Computed values

AcGaIrO6 [P312] by r2SCAN shifted to the HSE06 gap → static refractive index n(0) 2.38, ε$_{inf}$ 5.69, refractive index at 589 nm 2.97, birefringence in the long-wavelength limit 0.147, optical anisotropy Δn (589 nm) 0.778, direct-transition absorption onset at α = 1 × 10⁴ cm⁻¹ 1.90 eV
Gd$_3$U$_2$O$_{10}$ [Cm, monoclinic] by r2SCAN+U shifted to the HSE06 gap → static refractive index n(0) 2.30, ε$_{inf}$ 5.30, refractive index at 589 nm 2.50, birefringence in the long-wavelength limit 0.052, optical anisotropy Δn (589 nm) 0.274, direct-transition absorption onset at α = 1 × 10⁴ cm⁻¹ 2.42 eV
NaSr$_3$CoO$_6$ [R$\bar{3}$c, rhombohedral] by r2SCAN+U shifted to the HSE06 gap → static refractive index n(0) 2.32, ε$_{inf}$ 5.39, refractive index at 589 nm 2.85, birefringence in the long-wavelength limit 0.021, optical anisotropy Δn (589 nm) 0.031, direct-transition absorption onset at α = 1 × 10⁴ cm⁻¹ 2.20 eV
Ti$_2$V$_4$O$_9$ [P$\bar{3}$c1, trigonal] by r2SCAN+U shifted to the HSE06 gap → static refractive index n(0) 2.83, ε$_{inf}$ 8.00, birefringence in the long-wavelength limit 0.529, optical anisotropy Δn (589 nm) 1.797, direct-transition absorption onset at α = 1 × 10⁴ cm⁻¹ 1.64 eV, computed optical absorption onset relative to E$_g$ 0.01 eV
SrMnHfN3 [P21/m] by r2SCAN shifted to the HSE06 gap → static refractive index n(0) 2.72, ε$_{inf}$ 7.40, refractive index at 589 nm 3.53, birefringence in the long-wavelength limit 0.616, optical anisotropy Δn (589 nm) 1.666, direct-transition absorption onset at α = 1 × 10⁴ cm⁻¹ 2.01 eV
CH₈BeF₄LiNO [P2₁/c, monoclinic] by r2SCAN+rVV10 shifted to the HSE06 gap → static refractive index n(0) 1.40, ε$_{inf}$ 1.96, refractive index at 589 nm 1.41, birefringence in the long-wavelength limit 0.008, optical anisotropy Δn (589 nm) 0.008, reciprocal dispersive power 100
cubic double perovskite Sr$_2$MgTeO$_6$ by r2SCAN shifted to the HSE06 gap → static refractive index n(0) 1.83, ε$_{inf}$ 3.35, refractive index at 589 nm 1.85, reciprocal dispersive power 53, direct-transition absorption onset at α = 1 × 10⁴ cm⁻¹ 5.39 eV, computed optical absorption onset relative to E$_g$ 0.90 eV
Ra$_2$H$_2$Po [I4/mmm, tetragonal] by r2SCAN shifted to the HSE06 gap with spin–orbit coupling → static refractive index n(0) 2.39, ε$_{inf}$ 5.72, refractive index at 589 nm 2.67, birefringence in the long-wavelength limit 0.015, optical anisotropy Δn (589 nm) 0.054, direct-transition absorption onset at α = 1 × 10⁴ cm⁻¹ 1.85 eV
K$_2$TeSe$_2$ [Cmc2$_1$, orthorhombic] by r2SCAN+rVV10 shifted to the HSE06 gap → static refractive index n(0) 2.76, ε$_{inf}$ 7.59, refractive index at 589 nm 3.24, birefringence in the long-wavelength limit 1.092, optical anisotropy Δn (589 nm) 1.686, direct-transition absorption onset at α = 1 × 10⁴ cm⁻¹ 1.47 eV
Ag$_3$InF$_6$ [R$\bar{3}$c, rhombohedral] by r2SCAN shifted to the HSE06 gap → static refractive index n(0) 1.62, ε$_{inf}$ 2.64, refractive index at 589 nm 1.65, birefringence in the long-wavelength limit 0.003, optical anisotropy Δn (589 nm) 0.008, reciprocal dispersive power 31
C$_8$H$_{16}$Cl$_2$S$_2$Se [C2/c, monoclinic] by r2SCAN+rVV10 shifted to the HSE06 gap → static refractive index n(0) 1.95, ε$_{inf}$ 3.82, refractive index at 589 nm 2.04, birefringence in the long-wavelength limit 0.313, optical anisotropy Δn (589 nm) 0.401, reciprocal dispersive power 14
HfTcFeSb [F$\bar{4}$3m, cubic] by r2SCAN shifted to the HSE06 gap → static refractive index n(0) 4.61, ε$_{inf}$ 21.3, refractive index at 589 nm 5.81, direct-transition absorption onset at α = 1 × 10⁴ cm⁻¹ 1.23 eV, computed optical absorption onset relative to E$_g$ 0.01 eV, direct-transition absorption onset at α = 10 × 10⁴ cm⁻¹ 1.83 eV
Mg2MnTaO6 [P21/m] by r2SCAN+U shifted to the HSE06 gap → static refractive index n(0) 2.09, ε$_{inf}$ 4.37, refractive index at 589 nm 2.17, birefringence in the long-wavelength limit 0.084, optical anisotropy Δn (589 nm) 0.131, direct-transition absorption onset at α = 1 × 10⁴ cm⁻¹ 2.82 eV
BaCd(SeO3)2 [Pnma] by r2SCAN shifted to the HSE06 gap → static refractive index n(0) 1.86, ε$_{inf}$ 3.45, refractive index at 589 nm 1.89, birefringence in the long-wavelength limit 0.044, optical anisotropy Δn (589 nm) 0.048, reciprocal dispersive power 35
La2ScAlS6 [P21/c] by r2SCAN shifted to the HSE06 gap → static refractive index n(0) 2.60, ε$_{inf}$ 6.74, refractive index at 589 nm 2.77, birefringence in the long-wavelength limit 0.033, optical anisotropy Δn (589 nm) 0.048, reciprocal dispersive power 11
C$_9$H$_{18}$AgClN$_6$S$_3$ [R3c, rhombohedral] by r2SCAN+rVV10 shifted to the HSE06 gap → static refractive index n(0) 1.82, ε$_{inf}$ 3.33, refractive index at 589 nm 1.87, birefringence in the long-wavelength limit 0.011, optical anisotropy Δn (589 nm) 0.012, reciprocal dispersive power 28
BaCdOS [P6$_3$mc, hexagonal] by r2SCAN shifted to the HSE06 gap → static refractive index n(0) 2.11, ε$_{inf}$ 4.44, refractive index at 589 nm 2.20, birefringence in the long-wavelength limit 0.130, optical anisotropy Δn (589 nm) 0.164, reciprocal dispersive power 14
3R-TaS2 [R3m] by r2SCAN+rVV10 shifted to the HSE06 gap → static refractive index n(0) 4.87, ε$_{inf}$ 23.7, refractive index at 589 nm 2.67, birefringence in the long-wavelength limit 2.935, optical anisotropy Δn (589 nm) 0.481, direct-transition absorption onset at α = 1 × 10⁴ cm⁻¹ 0.55 eV
BaZn(SeO$_3$)$_2$ [P2$_1$/c, monoclinic] by r2SCAN shifted to the HSE06 gap → static refractive index n(0) 1.80, ε$_{inf}$ 3.24, refractive index at 589 nm 1.83, birefringence in the long-wavelength limit 0.059, optical anisotropy Δn (589 nm) 0.062, reciprocal dispersive power 39
Cs$_3$Au$_2$Br [P4/mmm, tetragonal] by r2SCAN shifted to the HSE06 gap with spin–orbit coupling → static refractive index n(0) 2.19, ε$_{inf}$ 4.81, refractive index at 589 nm 2.47, birefringence in the long-wavelength limit 0.040, optical anisotropy Δn (589 nm) 0.133, direct-transition absorption onset at α = 1 × 10⁴ cm⁻¹ 2.30 eV
SrCoPoO5 [C2/c] by r2SCAN+U shifted to the HSE06 gap → static refractive index n(0) 2.34, ε$_{inf}$ 5.49, refractive index at 589 nm 2.33, birefringence in the long-wavelength limit 0.242, optical anisotropy Δn (589 nm) 0.414, direct-transition absorption onset at α = 1 × 10⁴ cm⁻¹ 1.30 eV
Eu$_2$SiS$_4$ [P2$_1$, monoclinic] by r2SCAN shifted to the HSE06 gap → static refractive index n(0) 2.26, ε$_{inf}$ 5.11, refractive index at 589 nm 2.54, birefringence in the long-wavelength limit 0.117, optical anisotropy Δn (589 nm) 0.296, direct-transition absorption onset at α = 1 × 10⁴ cm⁻¹ 2.12 eV
LaO(NO$_3$) [Pcca, orthorhombic] by r2SCAN+rVV10 shifted to the HSE06 gap → static refractive index n(0) 1.87, ε$_{inf}$ 3.49, refractive index at 589 nm 1.90, birefringence in the long-wavelength limit 0.126, optical anisotropy Δn (589 nm) 0.139, reciprocal dispersive power 36
Ba2CaSe3 [Fddd] by r2SCAN+rVV10 shifted to the HSE06 gap → static refractive index n(0) 2.22, ε$_{inf}$ 4.95, refractive index at 589 nm 2.35, birefringence in the long-wavelength limit 0.005, optical anisotropy Δn (589 nm) 0.008, direct-transition absorption onset at α = 1 × 10⁴ cm⁻¹ 3.06 eV